Q: What does LAK give for GeSSe (Cc)?
A: The volume per atom is 27.1 A^3/atom.

Task: estimate the DFT (r2SCAN) result for SiGeO4 (P1).
Answer: longest Ge–X distance (X = first-shell neighbor) 1.744 Å

Task: estimate the DFT-PBEsol result for RbLiZrF6 (P312).
Answer: volume per atom 17.2 A^3/atom

Q: What does DFT (r2SCAN) give for Mg5TiAl2 (C222)?
A: The avg. distance from Mg to its 12 NNs is 3.041 Å.